Computed values

- HgP in C2/m: r2SCAN+rVV10 ΔHf 0.08 eV per atom
- Bi₂SrTe₄ in R3̄m: r2SCAN+rVV10 ΔHf -0.74 eV per atom
- TaLaO₄ in Pbca: HSEsol ΔHf -3.42 eV per atom
- UNiSr₂O₆ in P2₁/c: HSEsol ΔHf -2.95 eV per atom
- In₂RhBa in Cmcm: DFT (r2SCAN) ΔHf -0.59 eV per atom
- AlIn₂N₃ in Cmc2₁: DFT (r2SCAN) ΔHf -0.57 eV per atom
- Mn16O31N in Fmm2: r2SCAN+U ΔHf -1.76 eV per atom
- IrLaO₄ in P2₁/c: DFT (r2SCAN) ΔHf -2.06 eV per atom